Computed values

SnBi2Te4, nanosheet by DFT (PBEsol) -> orientationally averaged effective hole mass (harmonic average) 0.187 mₑ, average two-dimensional elastic modulus E_2D 71.60 N/m
MnCl2, nanosheet by DFT (PBEsol) -> orientationally averaged effective hole mass (harmonic average) 1.081 mₑ, highest spin magnetic moment among all atomic sites 4.508 μ_B
In2ClBr [P4/mmm] by r2SCAN meta-GGA -> orientationally averaged effective hole mass (harmonic average) 0.303 mₑ
SiGe5N8 [Pm], -0.8% biaxial strain in the (001) plane by RPBE (remark: doubtful) -> orientationally averaged effective hole mass (harmonic average) 6.223 mₑ
GaScAl2O6 [Imm2] by mBJ (remark: doubtful) -> orientationally averaged effective hole mass (harmonic average) 1.701 mₑ
8H-SiC [P6_3mc], +1.6% uniaxial strain along [1-100] by DFT (PBE) -> orientationally averaged effective hole mass (harmonic average) 0.565 mₑ, energy relative to the unstrained structure 3.735 meV per atom, uniaxial stress σ (positive in tension) 7.164 GPa [experimental value: unstrained SiC (alpha, wurtzite, P63mc): hole mass = 1 m_e (300 K)]
cubic BaTiO3 [Pm-3m], +1.5% biaxial strain in the (001) plane by r2SCAN meta-GGA (remark: doubtful) -> orientationally averaged effective hole mass (harmonic average) 1.148 mₑ
GaAl2B2As5 [Imm2], -1% uniaxial strain along [100] by DFT (PBEsol) (remark: doubtful: the gap is so narrow that the bands may be inverted) -> orientationally averaged effective hole mass (harmonic average) 0.234 mₑ